Calculated properties

Crystal  Symmetry  System  Theory  Electron effective mass m* [m0]
Ga3AlN4  R-3m  +1.5% biaxial strain in the (0001) plane, other dimensions held  PBE  0.25
ilmenite-type ZnGeO3  R-3  -  LDA  0.21